Computed values

According to r2SCAN+rVV10 shifted to the HSE06 gap, LiTc2Br8 in P1, No. 1 has a refractive index at long wavelengths of 2.54, an electronic permittivity of 6.46, a refractive index at 589 nm of 2.47, a birefringence at long wavelengths of 0.589, a birefringence at 589 nm of 0.887 and an onset of direct absorption at 1 per μm of 1.22 eV.
According to r2SCAN shifted to the HSE06 gap, Na3Sr2TaS6 in C2/m, No. 12 has a refractive index at long wavelengths of 2.32, an electronic permittivity of 5.41, a refractive index at 589 nm of 2.57, a birefringence at long wavelengths of 0.061, a birefringence at 589 nm of 0.090 and an onset of direct absorption at 1 per μm of 2.77 eV.
According to r2SCAN+U shifted to the HSE06 gap, MgTiMo(PO4)3 in R3c, No. 161 has a refractive index at long wavelengths of 1.88, an electronic permittivity of 3.55, a refractive index at 589 nm of 2.02, a birefringence at long wavelengths of 0.099, a birefringence at 589 nm of 0.577 and an onset of direct absorption at 1 per μm of 1.45 eV.
At the r2SCAN shifted to the HSE06 gap level, BaAu2P4 in Fddd, No. 70 shows a refractive index at long wavelengths of 3.39, an electronic permittivity of 11.5, a refractive index at 589 nm of 4.21, a birefringence at long wavelengths of 0.561, a birefringence at 589 nm of 0.922 and an onset of direct absorption at 1 per μm of 1.31 eV.